DFT results

Calculations on Se at the Te position in La2PTe in R-3m (1 of 7 replaced) with DFT (PBEsol) yield a density of states N(E) averaged over approximately EF ± 0.4 eV of 0.415 states/eV per atom.
Calculations on Ni2ZnAl2 in P4/mbm with DFT (PBEsol) yield a formation energy of -0.5 eV/atom.